Simulation summary

Cu2Pd2Zr2HfAs4 [Pm, no. 6]
functional: DFT-r2SCAN
enthalpy of formation: -0.74 eV/atom

Zn2Ni5Ce2 [R-3m, no. 166]
functional: DFT-r2SCAN
enthalpy of formation: -0.32 eV/atom

VSn2Ba3O9 [C2/m, no. 12]
functional: r2SCAN+U
enthalpy of formation: -2.65 eV/atom

Np4LaO12 [C2/m, no. 12]
functional: DFT-r2SCAN
enthalpy of formation: -3.26 eV/atom

MnCuSb2 [P-3m1]
functional: DFT-r2SCAN
enthalpy of formation: -0.07 eV/atom

AlAgPdZr [F-43m, no. 216]
functional: DFT-r2SCAN
enthalpy of formation: -0.51 eV/atom

MnCsSeBr6 [P1, no. 1]
functional: r2SCAN+U+rVV10
enthalpy of formation: -0.89 eV/atom

Hf15BaO31 [P1, no. 1]
functional: DFT-r2SCAN
enthalpy of formation: -3.70 eV/atom

iron(II) diphosphate [C2/m, no. 12]
functional: r2SCAN+U
enthalpy of formation: -2.22 eV/atom

PbSr2I6 [C2/m, no. 12]
functional: r2SCAN+rVV10
enthalpy of formation: -1.53 eV/atom

Fe2SbTe3 [Pm, no. 6]
functional: DFT-r2SCAN
enthalpy of formation: -0.03 eV/atom

Hf2LaN3 [P-3m1, no. 164]
functional: DFT-r2SCAN
enthalpy of formation: -1.85 eV/atom

NiSc2Ge2 [C2/m, no. 12]
functional: DFT-r2SCAN
enthalpy of formation: -0.85 eV/atom

SnNi2Y2 [Cmmm, no. 65]
functional: DFT-r2SCAN
enthalpy of formation: -0.59 eV/atom

K4AuO4 [I4/m]
functional: DFT-r2SCAN
enthalpy of formation: -1.11 eV/atom

Sn5La8P [I-4, no. 82]
functional: DFT-r2SCAN
enthalpy of formation: -1.00 eV/atom